DFT results

We ran HSE06 hybrid DFT on Sc3Ir2NiSn3 [P-62m] and found that its formation energy is -0.93 eV per atom.
When Ag2PdO2 (110) [C2/m] (film thickness 8.5 Å) is calculated with HSE06 hybrid DFT, the calculated band gap is 1.08 eV.